Computed values

At the r²SCAN+rVV10 level, the reaction Cl* + H* → HCl(g) (recombinative desorption) at the two atoms of one dimer (Si-Cl and Si-H) on Si(001)-(2×1) with H on the surrounding sites and one subsurface As atom right under the reaction site (2.36 nm² surface cell) shows a Cl-H distance at the transition state (a bond that the reaction forms) of 1.62 Å, a Si-H distance at the transition state (a bond that the reaction breaks) of 1.72 Å, a Si-Cl distance at the transition state (a bond that the reaction breaks) of 3.37 Å and a lower bound on the transition state's imaginary frequency of 608 cm-1. At the r²SCAN+rVV10 level, the reaction Cl* + H* → HCl(g) (recombinative desorption) at an atom of a step's edge and a top atom bonded to it (Si-Cl and C-H) on stepped (0001̄) surface of 4H-SiC (bilayer step height), all other surface sites capped by H (2.62 nm² surface cell) (remark: the saddle may be that of another motion) shows a Cl-H distance at the transition state (a bond that the reaction forms) of 1.28 Å, a C-H distance at the transition state (a bond that the reaction breaks) of 3.77 Å, a Si-Cl distance at the transition state (a bond that the reaction breaks) of 3.08 Å and a lower bound on the transition state's imaginary frequency of 177 cm-1. According to r²SCAN+rVV10, the etch step HCl(g) → Cl (on 1 Ti) + H (on 1 O) (HCl splitting its H-Cl bond, starting over Ti and O) on bare anatase TiO2(101) (1.16 nm² cell) has a Cl-H distance at the transition state (a bond that the reaction breaks) of 1.43 Å and a lower bound on the transition state's imaginary frequency of 281 cm-1. According to r²SCAN+rVV10, the reaction Cl* + H* → HCl(g) (recombinative desorption) at neighbouring atoms of two dimers in one row (Ge-Cl and Ge-H) on otherwise clean Ge(001)-2×1 in which the first atom's dimer partner is one C atom (2.56 nm² surface cell) has a Cl-H distance at the transition state (a bond that the reaction forms) of 1.53 Å, a Ge-H distance at the transition state (a bond that the reaction breaks) of 1.92 Å, a Ge-Cl distance at the transition state (a bond that the reaction breaks) of 2.63 Å and a lower bound on the transition state's imaginary frequency of 483 cm-1. According to r²SCAN+rVV10, the reaction Cl* + H* → HCl(g) (recombinative desorption) with one atom from each of two neighbouring top atoms that aren't dimerised (SiH-Cl and SiH-H) on otherwise H-covered Si(001) with a (2×1) reconstruction (2.36 nm² surface cell) has a Cl-H distance at the transition state (a bond that the reaction forms) of 1.93 Å, a Si-H distance at the transition state (a bond that the reaction breaks) of 1.71 Å, a Si-Cl distance at the transition state (a bond that the reaction breaks) of 3.16 Å and a lower bound on the transition state's imaginary frequency of 600 cm-1.